Calculated properties

formula & space group & functional & result & measured \\
\hline
α-TeI & - & r2SCAN+rVV10 & formation enthalpy -0.08 eV per atom & formation enthalpy = -7.91 kJ/mol (α, 298.15 K, e.m.f.) \\
monoclinic Sr2(O2)Br3 & C2/m, No. 12 & HSE06 & magnitude of the largest O magnetic moment within atomic spheres 0.32 μ_B & - \\